Calculated properties

Calculations on an O atom (bonded to 2 In and 1 Zn; to 2 In and 2 Zn without the defect; 3.56 Å from the defect) at interstitial H (charge -1; as H on metal; nearest metals In at 1.8 Å, Zn at 2.1 Å, In at 2.8 Å, Ga at 3.1 Å and Zn at 3.3 Å) in a-InGaZnO<sub>4</sub> cooled at a rate of 270 × 10¹² K/s with r2SCAN (remark: such values missed their lab check; a learned potential made the glass; usually not the lowest form at this charge; includes a lasting rearrangement of the glass) yield a quadrupole coupling C_Q of ¹⁷O of 3.45 MHz and a field-gradient asymmetry η of 0.88.